compound, space group, system, functional, mean transverse strain [%]
ordered In0.5Ga0.5AlO3, "R-3, No. 148", under uniaxial strain of +0.5% in the [0001] direction, r2SCAN meta-GGA, -0.073
BeRbCl3, "Cmc21, No. 36", under uniaxial strain of +0.8% in the [001] direction, r2SCAN meta-GGA, -0.281
Zn3Hg2MgTe6, "P3m1, No. 156", under uniaxial strain of -3.6% in the [0001] direction, HSE06 hybrid DFT, 0.981
InGa3PSb3, P3m1, -2% uniaxial strain along [1-100], r2SCAN meta-GGA, 0.498
ordered Mg0.25Hg0.5Zn0.25Se, "R3m, No. 160", under uniaxial strain of +1.6% in the [0001] direction, r2SCAN meta-GGA, -0.488
Al3CuFe2, "P4/mmm, No. 123", under uniaxial strain of +1.5% in the [110] direction, DFT (PBEsol), -0.337
Cd3Zn2Te5, R3m, +1.5% uniaxial strain along [11-20], HSE06 hybrid DFT, -0.455
Pt2TaS3Se3, "P3m1, No. 156", under uniaxial strain of -1.6% in the [1-100] direction, r2SCAN+D3(BJ), 0.631
Al2Ga5SbAs6, "R3m, No. 160", under uniaxial strain of +1% in the [11-20] direction, DFT (PBEsol), -0.251
Bi2Ca2Sr2S, "I4/mmm, No. 139", under uniaxial strain of -4.5% in the [001] direction, HSE06 hybrid DFT, 0.704
ordered Mg0.75Cd0.25Te0.25S0.75, "R3m, No. 160", under uniaxial strain of -0.5% in the [11-20] direction, r2SCAN meta-GGA, 0.171
AuRbC2, "P4/mmm, No. 123", under uniaxial strain of -4.5% in the [001] direction, r2SCAN meta-GGA, 0.057